Simulation summary

Compound  Space group  Case  Functional  Remark  Result
trigonal barium zinc fluoride Ba2ZnF6  No. 164  uniaxial strain ∥ [0001]: +1.5%, transverse dimensions constant  DFT (r2SCAN)  without LO-TO splitting  highest-frequency Γ mode without LO–TO splitting 446 cm-1
rhombohedral Mg3GeN3  No. 148  -  DFT (PBEsol)  -  reciprocal of the direction-averaged inverse hole effective mass 1.111 m_0; modulus of rigidity (Hill average) 57.87 GPa; Hill-averaged Young's modulus 135.2 GPa; C11 182.6 GPa; C12 34.32 GPa